DFT results

Within HSE06 on r2SCAN geometries, an O atom (bonded to 2 In, 1 Ga and 1 Zn at 1.85 to 2.32 Å) in amorphous InGaZnO4 (defect-free, quenched sample 8) (remark: such values missed their lab check; a learned potential made the glass) is found to have a quadrupole coupling C_Q of ¹⁷O of 2.86 MHz.

Within PBEsol ΔSCF on r2SCAN+rVV10 geometries, a surface O atom (bonded to H and Al, and to Mo of the adsorbate; donating an H bond to O; 0.5 Å above the adsorbate-free surface's top heavy atom) beside intact adsorbed MoF6 on hydroxylated α-Al2O3(0001), with 15.3 bridging OH per nm² (coverage 0.73 per nm²) (remark: its lab check passed, but had no case like this; a bond of the surface opens; less sure, as electrons probably drifted into a level that the hole pulls down) is found to have a core-level O 1s binding energy (from the vacuum level of the adsorbate-free surface, calibrated to one measured line) of 536.29 eV and a core-level O 1s binding-energy shift (relative to the substrate's own line) of 1.95 eV.

Within LAK with a full core hole on r2SCAN geometries, an O atom (of a hydroxyl; neighbours In at 2.23 Å (which has 6 O), In at 2.25 Å (6 O), In at 2.36 Å (6 O); H at 0.989 Å; 0.99 Å from the defect) at interstitial H (charge +1; as a hydroxyl; nearest metals In at 2.6 Å, In at 2.7 Å, In at 2.8 Å, In at 2.9 Å and In at 3.0 Å) in amorphous indium gallium oxide with an atomic In:Ga ratio of 3:1 (1 eV broadening, energy scale calibrated to ZnO's measured peak) (remark: not checked against measurements; a learned potential made the glass; includes a lasting rearrangement of the glass) is found to have a peak cross-section of the O K-edge absorption (the only peak) of 1.24 Mb.

The reaction [C2H3O2]* + HfCl4 → Cl* + [C2H3O2]HfCl3* at a full inhibitor layer of acetic acid (bound by AcOH → C2H3O2* + ½ H2; 5.6 per nm²) on TiN (100), bare (1.78 nm² cell, gas at 10 Pa) was studied in transition-state theory on r2SCAN+rVV10 (remark: not checked against measurements; from a constrained structure, not a true saddle; with estimated vibrations), where its Arrhenius activation energy of the reaction from the adsorbed state (250 °C) equals 1.18 eV, its log10 of the prefactor of the reaction from the adsorbed state in s⁻¹ (250 °C) equals 11.6, its log10 of the rate constant of the reaction from the adsorbed state in s⁻¹ (250 °C) equals 0.2 and its log10 of the reaction probability per collision (250 °C) equals -13.6.

Within binary-encounter-Bethe (BEB) theory on Hartree-Fock orbitals with an ωB97M-V threshold, gaseous TeO2Cl (name: chlorodioxotellurium) (remark: not checked against measurements) is found to have a total electron-impact ionization cross section at 12 eV of 0.128 Å², a total electron-impact ionization cross section at 15 eV of 0.785 Å², a total electron-impact ionization cross section at 20 eV of 2.71 Å², a total electron-impact ionization cross section at 30 eV of 5.64 Å², a total electron-impact ionization cross section at 50 eV of 8.31 Å² and a total electron-impact ionization cross section at 70 eV of 9.06 Å².

gaseous Ru(acac)(cod) (name: (acetylacetonato)(1,5-cyclooctadiene)ruthenium) was studied in ωB97M-V//ωB97X-D3(BJ) (remark: not checked against measurements), where its vertical ionization energy equals 6.79 eV, its adiabatic ionization energy equals 6.48 eV, its vertical electron affinity equals 0.91 eV, its adiabatic electron affinity equals 1.08 eV and its anion vertical detachment energy equals 1.16 eV.

Within BEEF-vdW on rescaled rev-vdW-DF2 geometries, the RuAl(100) slab with one Br atom substituted at the Ru site 4.3 Å below its Al-terminated surface (remark: the same calculation in rev-vdW-DF2 missed its lab check on pure metals) is found to have a substitution energy (Br taken from gaseous HBr minus ½ H2, Ru returned to solid Ru) of 3.85 eV.

the Σ17 (334)[1-10] symmetric tilt grain boundary in CsCl-type IrAl was studied in PBEsol + SOC + Landauer transport (remark: the same calculation in r2SCAN missed its lab check on pure metals' clean boundaries; may not be converged), where its specific resistance equals 9.48 fΩ m², its mean electron reflection probability equals 74.4 % and its Landauer conductance per area equals 0.07850 ×10¹⁵ S/m².

Within scalar-relativistic r2SCAN, an isolated system of one neutral silicon atom and one neutral arsenic atom (lowest electronic state found, positive if the As end is positive) is found to have a dipole moment (0.2 Å apart) of -0.21 D, a dipole moment (0.25 Å apart) of 0.00 D, a dipole moment (0.3 Å apart) of -0.98 D, a dipole moment (0.35 Å apart) of -2.01 D, a dipole moment (0.4 Å apart) of -0.31 D and a dipole moment (0.45 Å apart) of -0.36 D.

Within r2SCAN-D4//ωB97X-D3(BJ), the gas-phase dissociative electron attachment e⁻ + V(iPr)Cl3 → V(iPr)Cl2 + Cl⁻ (remark: not checked against measurements) is found to have a thermochemical threshold energy at 0 K of 0.17 eV.

Within harmonic transition-state theory on RPBE//rev-vdW-DF2, the elementary step CHNH2* + * → CHNH* + H* on Al3Ta(110) with Al termination is found to have a log10 of the forward rate constant in s⁻¹ (200 °C) of -0.1, a log10 of the forward rate constant in s⁻¹ (300 °C) of 2.2, a log10 of the forward rate constant in s⁻¹ (400 °C) of 3.9 and a log10 of the backward rate constant in s⁻¹ (300 °C, per site at unit coverages) of 0.5.

Within r2SCAN meta-GGA, Al on Mo's site at the coherent twin boundary on (112) in Mo (Im-3m) (remark: not checked against measurements) is found to have a segregation energy (on the site nearest the fault plane, negative if bound) of 0.037 eV and a segregation energy (on the lowest site near the fault, negative if bound) of -0.027 eV.

Within r2SCAN meta-GGA, Ca1 Rh1 Sn2 (Cmcm) (r2SCAN structure, axes a < c < b) is found to have a product ρλ of resistivity and mean free path (constant mean free path, along a) of 15.1 ×10⁻¹⁶ Ω m², a product ρλ of resistivity and mean free path (constant mean free path, along b) of 25.1 ×10⁻¹⁶ Ω m², a product ρλ of resistivity and mean free path (constant mean free path, along c) of 19.3 ×10⁻¹⁶ Ω m² and a product ρλ of resistivity and mean free path (constant mean free path, from the conductivity's mean over directions) of 19.0 ×10⁻¹⁶ Ω m².

Within scalar-relativistic LDA, an isolated system of one neutral oxygen atom and one neutral arsenic atom (lowest electronic state found, relative to the separate atoms) (remark: not checked against measurements) is found to have an interaction energy (0.45 Å apart) of 728.0 eV, an interaction energy (0.5 Å apart) of 531.0 eV, an interaction energy (0.6 Å apart) of 300.3 eV, an interaction energy (0.7 Å apart) of 179.3 eV, an interaction energy (0.8 Å apart) of 106.6 eV and an interaction energy (0.9 Å apart) of 59.80 eV.

Within ωB97X-D3(BJ), the insertion MoF5(g) + SiH2(g) → Mo(SiH2F)F4(g) is found to have a Mo-F distance (broken bond, in the product) of 3.46 Å, a Mo-F Mayer bond order (broken bond, in the product) of 0.00, a Mo-Si distance (new bond in the product) of 2.50 Å, a Mo-Si Mayer bond order (new bond in the product) of 0.97, a Si-F distance (new bond in the product) of 1.60 Å and a Si-F Mayer bond order (new bond in the product) of 1.12.

Within RPBE//r2SCAN+rVV10, the reaction H* + H* → H2(g) (recombinative desorption) with one atom from each of two neighbouring top atoms that aren't dimerised (GeH-H and GeH-H) on H-covered Si(001)-2×1, with its top three layers of Ge (2.36 nm² cell) (remark: r2SCAN+rVV10 missed its lab check on barriers; a lower path may exist) is found to have an activation barrier of 1.95 eV and a reverse barrier (from the adsorbed products) of 2.29 eV.

Within HSE06+rVV10 on r2SCAN+rVV10 geometries, one Hf atom on free-standing pristine monolayer GaS (where it lands, in a periodic sheet of 64 atoms) is found to have a highest filled level relative to the vacuum (on the atom's side) of -4.16 eV and a lowest empty level relative to the vacuum (on the atom's side) of -3.51 eV.

Within ωB97X-D3(BJ), gaseous Ir(hfac)(C2H4) (name: (ethylene)(hexafluoroacetylacetonato)iridium) is found to have a zero-point energy of 3.352 eV.

A germanium-on-silicon substitution in α-quartz silica (charge -1, spin 1/2, about C1 symmetry, nucleus: O with 1 Si at 1.58 Å and 1 Ge at 1.81 Å, 1.81 Å from the atom with the most spin) was studied in r2SCAN on HSE06 geometries (remark: a lower, rearranged state exists; in a test radical the isotropic part was over 25% off the all-electron value), where its isotropic ¹⁷O hyperfine coupling a equals -60.0 MHz and its axial ¹⁷O hyperfine coupling b (A∥ = a + 2b) equals -3.33 MHz.

Within ωB97M-V/SMD//B3LYP-D4 with no outer waters, [Hf(HO2)(OH)(H2O)5]2+ in water (distorted dodecahedral, singlet, ligand bound by 1 O and 1 OH, protonated at coordinated O; ligand, in any protonation state: peroxide) is found to have an intrinsic atomic orbital charge on Hf of 1.75 e, an intrinsic atomic orbital charge on the HO2 ligand of -0.44 e, a mean intrinsic atomic orbital charge per water ligand of 0.22 e, an intrinsic atomic orbital charge on the hydroxide ligand of -0.42 e and an intrinsic atomic orbital charge on the most positive H of 0.450 e.

An interstitial gold atom in monoclinic hafnium oxide (P21/c) (charge +2, spin 1/2, about Ci symmetry, nucleus: Au with 4 O at 2.09 to 2.10 Å and 2 Hf at 2.61 Å, part of the defect and with the most spin) was studied in HSE06 hybrid DFT (remark: transition-metal guests' couplings missed their lab check; this charge is never the stable one; the orbital term is left out, and may be large), where its principal ¹⁹⁷Au hyperfine value (smallest in size) equals -216 MHz, its principal ¹⁹⁷Au hyperfine value (middle in size) equals -218 MHz, its principal ¹⁹⁷Au hyperfine value (largest in size) equals -283 MHz and its core-polarization part of the isotropic ¹⁹⁷Au hyperfine coupling equals -87.8 MHz.

the loss of one H atom from adsorbed CH3C(CH2)OH to the Ru(0001) surface, leaving CH3C(CH)OH* and H* was studied in optB88-vdW//rev-vdW-DF2 (remark: not checked against measurements), where its reaction energy (each species adsorbed separately) equals -0.35 eV.

Ce-doped monoclinic (P21/c) ZrO2 with 12.5% of the cation sites substituted, the dopants filling adjacent cation planes in turn, normal to the polar phase's c axis (stress-free, Zr28Ce4O64 cell) was studied in r2SCAN+rVV10 (remark: not checked against measurements), where its energy relative to the polar Pca21 phase equals -7.5 meV per formula unit.

Within harmonic transition-state theory on optB88-vdW//rev-vdW-DF2, the reaction Ni(CO)3* → Ni(CO)2* + CO* on Si-terminated NiSi2(111) (remark: the same calculation in rev-vdW-DF2 missed its lab check on barriers; the saddle has no imaginary mode on a rigid slab) is found to have a log10 of the forward rate constant in s⁻¹ (200 °C) of 9.7, a log10 of the forward rate constant in s⁻¹ (300 °C) of 10.2, a log10 of the forward rate constant in s⁻¹ (400 °C) of 10.5 and a log10 of the backward rate constant in s⁻¹ (300 °C, per site at unit coverages) of 12.9.

the gas-phase ion-pair formation e⁻ + GeMe3(vinyl) → GeMe3⁺ + C2H3⁻ + e⁻ was studied in ωB97M-V//ωB97X-D3(BJ) (remark: not checked against measurements), where its thermochemical threshold energy at 0 K equals 9.31 eV.

Within r2SCAN meta-GGA, La on Hf's site in a stack of amorphous HfO2 between TiN(001) electrodes with 5.2 more O per nm² (2.9 Å from the electrode's outer plane at interface 1, at a site bonded to 1 N + 7 O, 8.6×10¹³ per cm²) (remark: one site in one model; includes a wider rearrangement of the stack; only its sign was checked against measurements) is found to have a shift of the electron barrier (positive if the effective work function rises) of -0.15 eV.

an isolated system of one neutral cobalt atom and one neutral lutetium atom (lowest electronic state found, relative to the separate atoms) was studied in scalar-relativistic PBE0 (remark: not checked against measurements), where its interaction energy (1.3 Å apart) equals 23.10 eV, its interaction energy (1.4 Å apart) equals 12.42 eV, its interaction energy (1.5 Å apart) equals 6.191 eV, its interaction energy (1.6 Å apart) equals 2.663 eV, its interaction energy (1.8 Å apart) equals -0.198 eV and its interaction energy (2 Å apart) equals -1.120 eV.

Within HSE06 on r2SCAN+rVV10 geometries, Zn-Mo co-doped h-BN-like GaN (6.25% Zn, 2.08% Mo of cation sites), constrained to be planar (stress-free, one quasi-random Ga44Zn3MoN48 cell) (remark: not checked against measurements) is found to have a highest filled level relative to the wurtzite phase's (aligned at the anions) of 0.22 eV and a lowest empty level relative to the wurtzite phase's (aligned at the anions) of 0.35 eV.

the reduction half-reaction [FeCl2(H2O)4]⁺ + e⁻ → [FeCl2(H2O)4] in water was studied in PBE0-D3(BJ)/SMD//B3LYP-D4 with 12 explicit outer waters (remark: the method's mean absolute error on like measurements is 0.19 V), where its standard reduction potential vs SHE equals 0.98 V.

Within HSE06-D3(BJ)//r2SCAN+rVV10, the reaction H2O(g) → OH* + H* (dissociative adsorption; OH goes to the Al rest atom and H to the Al adatom) at an adatom and the nearest rest atom (bare Al and bare Al) on clean AlN(0001)-2×2 with Al adatoms (1.00 nm² cell) (remark: r2SCAN+rVV10 missed its lab check on barriers) is found to have an activation barrier (from the adsorbed state) of 0.42 eV, a transition-state energy (relative to the separated reactants) of -1.41 eV and a reverse barrier of 1.25 eV.

gaseous GeF2 (name: difluorogermylene) was studied in CCSD(T)//ωB97X-D3(BJ), where its vertical ionization energy equals 11.98 eV.

Within DLPNO-CCSD(T)/CBS//B3LYP-D4 plus ωB97M-V/SMD solvation, the Ge–Si oxidation reaction between HO2⁻ and the Ge(SiH3)(OH)2–SiH3 molecular cluster model of SiGe in aqueous solution (1 further explicit water, etchant at 1 mol/L, multistep oxidation) (remark: this method missed its lab check; with so few waters the separated reactants lie too high, so the etchant seems too reactive; ωB97M-V's barriers for Ge and SiGe are far above those from measured etch rates) is found to have a Gibbs energy barrier at 25 °C (largest rise from the reactants or any minimum reached first) of 32.5 kJ/mol and a log10 of the Eyring rate per bond in s⁻¹ (25 °C, 1 mol/L of etchant) of 7.1.